WSi2As2P2 (R3m) | HSE06 hybrid DFT | theoretical least direct gap 0.67 eV
Mo7 V1 (Im-3m) | r2SCAN meta-GGA | volume 15.4 Å³ per atom
rhombohedral PbZrO3 (R3m) | DD-r2SCANH with spin-orbit coupling | theoretical band gap 4.44 eV
B3 Bi1 O6 (R3) | HSE06, of the electrons alone, at long wavelengths | birefringence 0.176 | refractive index 1.705; vs expt.: B3 Bi1 O6 (C2): refractive index 1.7854 (single crystal, middle principal value)
Ga1 Hf2 Ta5 (P4/mmm) | PET-OMat, harmonic, on a structure that the potential relaxed and DFT didn't | lowest optical phonon at Γ (negative if imaginary) by a learned potential 50 cm⁻¹ | highest phonon at Γ without the LO shift by a learned potential 167 cm⁻¹ | lowest phonon among the waves that double the cell (negative if imaginary) by a learned potential 23 cm⁻¹ | most imaginary phonon (negative, or 0 if there is none) by a learned potential 0 cm⁻¹ | top of the phonon spectrum by a learned potential 199 cm⁻¹ | mean phonon frequency by a learned potential 113 cm⁻¹
Sr4In2N (Cmmm) | r2SCAN meta-GGA | density 4.69 g/cm³ | energy above competing phases -23 meV/atom | cohesive energy 3.04 eV/atom | states at Fermi level 0.42 per eV per atom; vs expt.: Sr4In2N (tetragonal, I41/amd): density 4.69 g/cm³ (calculated from X-ray cell)
Cl4 Se1 (Fd-3m) | r2SCAN+rVV10 | theoretical band gap 2.09 eV
V6IrGa (Pm-3) | r2SCAN meta-GGA | density 8.79 g/cm³ | cohesive energy 5.16 eV/atom | states at Fermi level 0.93 per eV per atom
As1 Te2 Tl1 (R-3m) | r2SCAN+rVV10 | density 7.33 g/cm³ | energy above competing phases 18 meV/atom | cohesive energy 2.73 eV/atom
Cr1 H3 V1 (Cmme) | r2SCAN meta-GGA | density 4.66 g/cm³ | cohesive energy 3.14 eV/atom | states at Fermi level 0.321 per eV per atom
Sc2TcAg2 (I4/mmm) | r2SCAN meta-GGA | phonon-limited resistivity at 300 K 23.3 μΩ cm
Mg4 P1 Sr1 (Cmcm) | r2SCAN meta-GGA | width of the hyperbolic range of photon energy 0.00 eV | chroma C* 1 | lightness L* 85 | redness a* 0.00 | yellowness b* 1 | least plasma energy over polarisations 1.74 eV
CsYZnTe3 (Cmcm) | r2SCAN+rVV10, averaged at 300 K | mean hole mass 0.46 mₑ
Cl2 In2 Se1 Te1 (Cm) | r2SCAN+rVV10 | static dielectric constant 10.0
Nb1 Sn1 Ti1 (Cmcm), element: Sn | a learned potential, harmonic, on a structure that the potential relaxed and DFT didn't | lowest optical phonon at Γ (negative if imaginary) by a learned potential 82 cm⁻¹ | highest phonon at Γ without the LO shift by a learned potential 265 cm⁻¹ | lowest phonon among the waves that double the cell (negative if imaginary) by a learned potential 55 cm⁻¹ | most imaginary phonon (negative, or 0 if there is none) by a learned potential 0 cm⁻¹ | top of the phonon spectrum by a learned potential 266 cm⁻¹ | mean phonon frequency by a learned potential 176 cm⁻¹
Ge2 O9 Sr2 Te1 (I222) | r2SCAN meta-GGA | magnetic moment 0.00 μB per atom
D022 TaGa3 | GGA-PBEsol | logarithmic mean energy of the phonons that couple 15.4 meV | product of λ and the phonons' mean square energy 52 meV²
Cu1 O1 Tl1 (P21/m) | a calculation of effective masses (r2SCAN on HSE06's structure, without spin-orbit coupling) | hole mass in the lightest direction 0.503 mₑ | hole mass in the heaviest direction 3.939 mₑ | holes' distance to the next band at their edge 0.29 eV
Lu1 Sb1 Te1 (P4/nmm) | GGA-PBEsol | resistivity at 300 K of a square wire 8 nm wide 46.9 μΩ cm
In6 Pt2 Te1 (I4/mmm) | GGA-PBE | magnetic moment 0.00 μB per atom
Al1 Ir1 Li1 Sc1 (F-43m) | anisotropic Eliashberg theory in PBEsol | superconducting temperature by anisotropic Eliashberg theory 0.5 K
F6 In1 Tl1 (R-3) | r2SCAN+rVV10 | largest Brillouin figure n⁷p²/ρv 86.2 10⁻⁹ m² s/kg | change of the mean refractive index with pressure 10.85 10⁻³ per GPa | largest stress-optic coefficient 16.23 per TPa | largest acousto-optic figure of merit for longitudinal sound 8.20 10⁻¹⁵ s³/kg
Ag1 Bi1 Cl6 Rb2 (Fm-3m) | HSE06 hybrid DFT | theoretical band gap 2.72 eV
Li4CuCl5 (I4/mmm) | r2SCAN+rVV10 | holes' distance to the next band at their edge 0.50 eV | electrons' least distance to the next band, among the states near their edge 2.21 eV | holes' least distance to the next band, among the states near their edge 0.40 eV | distance from the electrons' edge to the other spin's 0.00 eV | distance from the holes' edge to the other spin's 0.00 eV